{"formula": "InGaZnO4 quenched into the amorphous state at 3 K ps⁻¹", "case": "Zn atom (bonded to 4 O; 3.82 Å from the defect) at interstitial H (charge -1; as H on metal; nearest metals In at 1.8 Å, Zn at 1.9 Å, Zn at 2.1 Å, Zn at 2.3 Å and In at 3.2 Å)", "xc": "DFT (r2SCAN)", "remark": "such values missed their lab check; a learned potential made the glass; usually not the lowest form at this charge; includes a lasting rearrangement of the glass", "quadrupole coupling C_Q of ⁶⁷Zn [MHz]": -23.5, "field-gradient asymmetry η": 0.81}
{"formula": "amorphous Ga-Zn oxide (Ga:Zn = 1:5)", "case": "Zn atom (neighbours O at 1.96, 1.97, 1.99 and 2.03 Å; nearest metal Zn at 2.63 Å; 2.59 Å from the defect) at interstitial H (charge +1; as a hydroxyl; nearest metals Zn at 2.4 Å, Zn at 2.6 Å, Zn at 2.6 Å, Zn at 2.6 Å and Zn at 2.7 Å)", "xc": "LAK on r²SCAN geometries", "remark": "such values missed their lab check; a learned potential made the glass", "quadrupole coupling C_Q of ⁶⁷Zn [MHz]": 14.5, "field-gradient asymmetry η": 0.14}
{"formula": "amorphous In-Ga-Zn oxide (In:Ga:Zn = 1:1:2)", "case": "Zn atom (bonded to 4 O; 3.15 Å from the defect) at an O vacancy (charge 0; the missing O was bonded to 2 Ga and 1 Zn; nearest metals Ga at 1.6 Å, Ga at 1.6 Å, Zn at 2.4 Å, Zn at 3.2 Å and Zn at 3.6 Å)", "xc": "LAK on r²SCAN geometries", "remark": "such values missed their lab check; a learned potential made the glass", "quadrupole coupling C_Q of ⁶⁷Zn [MHz]": -16.2}
{"formula": "amorphous In-Ga-Zn oxide (In:Ga:Zn = 1:1:4)", "case": "Zn atom (bonded to 4 O; to 5 O without the defect; 2.56 Å from the defect) at an O vacancy holding one H (charge -1; as H on metal; the missing O was bonded to 1 Ga and 3 Zn; nearest metals Ga at 1.7 Å, Zn at 2.0 Å, Zn at 2.5 Å, Zn at 2.6 Å and Zn at 3.3 Å)", "xc": "LAK on r²SCAN geometries", "remark": "such values missed their lab check; a learned potential made the glass; it may ionize in a larger cell; metals trap two of the electrons, and in HSE06 such forms are almost never as stable as charge +1; includes a lasting rearrangement of the glass", "quadrupole coupling C_Q of ⁶⁷Zn [MHz]": 28.4}
{"formula": "In-Zn-O in the amorphous phase (In:Zn at. ratio 1:3)", "case": "Zn atom (bonded to 3 O; to 4 O without the defect; 1.76 Å from the defect) at an O vacancy (charge 0; the missing O was bonded to 1 In and 3 Zn; nearest metals Zn at 1.7 Å, Zn at 1.8 Å, In at 2.0 Å, Zn at 2.4 Å and In at 3.3 Å)", "xc": "LAK on r²SCAN geometries", "remark": "such values missed their lab check; a learned potential made the glass", "quadrupole coupling C_Q of ⁶⁷Zn [MHz]": 12.9}
{"formula": "In-Zn-O in the amorphous phase (In:Zn at. ratio 1:5)", "case": "Zn atom (bonded to 4 O at 1.92 to 2.01 Å), defect-free, quenched sample 1", "xc": "LAK on r²SCAN geometries", "remark": "such values missed their lab check; a learned potential made the glass", "quadrupole coupling C_Q of ⁶⁷Zn [MHz]": 31.5}
{"formula": "In-Ga-Zn oxide (amorphous, 3:2:1 metal atomic ratio)", "case": "Zn atom (bonded to 4 O at 1.90 to 2.07 Å), defect-free, quenched sample 1", "xc": "HSE06 on r²SCAN geometries", "remark": "such values missed their lab check; a learned potential made the glass", "quadrupole coupling C_Q of ⁶⁷Zn [MHz]": 19.8}
{"formula": "In-Ga-Zn oxide (amorphous, 2:2:1 metal atomic ratio)", "case": "Zn atom (bonded to 5 O at 1.97 to 2.34 Å), defect-free, quenched sample 1", "xc": "HSE06 on r²SCAN geometries", "remark": "such values missed their lab check; a learned potential made the glass; the sign means little, as η is near 1", "quadrupole coupling C_Q of ⁶⁷Zn [MHz]": -18.6}